We ran r2SCAN+rVV10 on a surface Mo atom (bonded to 10 Mo, and to C of the adsorbate; level with the adsorbate-free surface's top heavy atom; one of 2 alike) beside the adsorbed product of the step GaMe3 → GaMe2* + Me* on adsorbate-free Mo (110) facet (coverage 0.89 per nm²) (remark: the product may have lower forms) and found that its shortest bond length Mo-Mo is 2.66 Å, its longest bond length Mo-Mo is 3.17 Å and its bond length Mo-C (to the adsorbate) is 2.41 Å.